First-principles data

Task: estimate the LAK on r²SCAN geometries result for an O atom (bonded to 1 In, 2 Ga and 1 Zn at 1.85 to 2.22 Å) in amorphous InGaZnO_x (In/Ga/Zn molar ratio 1/4/1) (quenched sample no. 5, free of defects) (remark: such values missed their lab check; a learned potential made the glass).
Answer: ¹⁷O quadrupole coupling constant (C_Q) 3.10 MHz